Formula & Symmetry & System & Functional & Mean Pt 4f7/2 binding energy with a core hole [eV] & Range of the Pt 4f7/2 binding energies over the sites [eV] \\
\hline
PtPaP & No. 187 & element: Pt & r²SCAN, with a core hole & 72.94 & 0.00 \\
Bi$_8$Pt$_5$I$_3$ & No. 12 & - & r²SCAN, with a core hole & 71.73 & 0.37 \\
TmPt2Si2 & I4/mmm & - & r²SCAN, with a core hole & 72.27 & 0.00 \\